low-density amorphous InGaZnO4 (5.53 g/cm³), O atom (neighbours Ga at 1.85 Å (which has 4 O), Ga at 1.87 Å (4 O), Zn at 2.02 Å (4 O)), pristine structure from quench run 2 by LAK ΔSCF on r²SCAN geometries (remark: not checked against measurements; a learned potential made the glass) -> core-electron binding energy shift ΔCEBE of O 1s from the O mean in the defect-free film 0.41 eV
alpha-quartz SiO2 (P3221), Ge on Si's site next to Ge on Si's site, charge 0, atom: O with 2 Ge at 1.74 Å, 1.7 Å from the defect by r²SCAN ΔSCF (remark: such values missed their lab check) -> O 1s core-level shift (CLS) referenced to the ideal bulk crystal -0.30 eV, initial-state component of the oxygen 1s XPS chemical shift, referenced to the defect-free host 0.47 eV, final-state relaxation contribution to the O 1s BE shift from the perfect-lattice value -0.77 eV
monoclinic HfO2 (P21/c), C on O's site next to Mg on Hf's site, charge +2, on the O site with 3 Hf at 2.04 to 2.14 Å, atom: O with 1 C at 1.31 Å, 1 Mg at 2.23 Å and 2 Hf at 2.42 to 2.63 Å, 1.3 Å from the defect by HSE06 ΔSCF on r²SCAN geometries (remark: such values missed their lab check) -> O 1s binding energy shift with respect to the corresponding site in the pristine bulk 2.90 eV, ΔE_B(O 1s) relative to the perfect-crystal O site average 2.64 eV
hafnon (HfO4Si), H-H pair (H_i–H_i), charge 0, atom: O with 1 Si at 1.62 Å and 2 Hf at 2.21 to 2.28 Å, 1.9 Å from the defect by r²SCAN ΔSCF (remark: such values missed their lab check) -> O 1s core-level shift (CLS) referenced to the ideal bulk crystal -0.39 eV, initial-state component of the oxygen 1s XPS chemical shift, referenced to the defect-free host -0.34 eV, final-state relaxation contribution to the O 1s BE shift from the perfect-lattice value -0.05 eV